First-principles data

We ran ωB97M-V/SMD//B3LYP-D4 with no outer waters on the uncharged aqueous species [Zn(C₄H₄O₅)(H₂O)₅] (octahedral, singlet, ligand bound by 1 carboxyl O, protonated at alcohol O; ligand, in any protonation state: L-malate) and found that its WBI of the Zn–O bond to the ligand's carboxyl group is 0.13, its WBI_min(Zn–OH2) is 0.10 and its highest Wiberg bond index (WBI) between Zn and a coordinated water molecule is 0.12.

When the aqueous [Zn(C₇H₅O₂)(H₂O)₅]⁺ ion (octahedral, singlet, ligand bound by 1 carboxyl O; ligand, in any protonation state: benzoate) is calculated with ωB97M-V/SMD//B3LYP-D4 with no outer waters, the WBI of the Zn–O bond to the ligand's carboxyl group is 0.15, the WBI_min(Zn–OH2) is 0.10 and the highest Wiberg bond index (WBI) between Zn and a coordinated water molecule is 0.12.